Computed values

Pb4S3Se [I4/mmm] by PET-MAD-S 1.6 (machine-learned potential) => enthalpy of formation -0.7 eV per atom
Ag2CuRu [I-4m2] by LDA (remark: doubtful: it includes the strain energy of another functional's geometry) => enthalpy of formation 0.6 eV per atom
Ti2PdTe3Se3 [R3] by rVV10 => enthalpy of formation -0.6 eV per atom
Cs2HgPo2 [C2/m] by PET-MAD-S 1.6 (machine-learned potential) (remark: doubtful: it relaxed to a cell whose proportions differ from the given one's by over 8%) => enthalpy of formation -0.8 eV per atom
Pb8SSe3Te4 [R-3m] by HSE06 (remark: doubtful: it includes the strain energy of another functional's geometry) => enthalpy of formation -0.5 eV per atom
Ta3RuCd2 [P4/mmm] by PBEsol => enthalpy of formation 0.1 eV per atom
TaNb3Mo4 [Pmmm] by SCAN+rVV10 => enthalpy of formation -0.2 eV per atom
CdHf3N4 [Pm-3m] by OFR2 => enthalpy of formation -1.4 eV per atom
palmierite (K2PbS2O8) by HSE06 => enthalpy of formation -1.7 eV per atom
NaSrAlF6 [P312] by r2SCAN => enthalpy of formation -3.8 eV per atom
Zr3Mo3N4 [R32] by optB88-vdW => enthalpy of formation -1.0 eV per atom
MnNiF6 [R-3] by HSE06 => enthalpy of formation -2.5 eV per atom
BaInGa3 [I-4m2] by PBEsol => enthalpy of formation -0.4 eV per atom
Al4Se3S3 [Cm] by r²SCAN+D4 (remark: doubtful: it includes the strain energy of another functional's geometry) => enthalpy of formation -1.1 eV per atom
KNaZnO2 [C2/c] by HSE06 => enthalpy of formation -1.4 eV per atom
AcLuSe3 [Cmcm] by r²SCAN+rVV10 => enthalpy of formation -2.3 eV per atom
AgAl2O3Cl [Cm] by optB88-vdW => enthalpy of formation -2.3 eV per atom
Fe3PbSb2 [P-6m2] by MACE-MPA-0 (machine-learned potential) => enthalpy of formation 0.2 eV per atom
BeAg2GeS4 [I-4] by r2SCAN => enthalpy of formation -0.6 eV per atom
Ti2IrAl5 [C222] by r2SCAN => enthalpy of formation -0.5 eV per atom
Zr2VC [P-6m2] by PBEsol => enthalpy of formation -0.3 eV per atom
Ga5AlAs4Bi2 [P3m1] by revTPSS (remark: doubtful: it includes the strain energy of another functional's geometry) => enthalpy of formation -0.1 eV per atom
Al4Se5S [P1] by r2SCAN => enthalpy of formation -1.0 eV per atom
Mo2S3Se [Imm2] by mBEEF (remark: doubtful: it includes the strain energy of another functional's geometry) => enthalpy of formation -0.5 eV per atom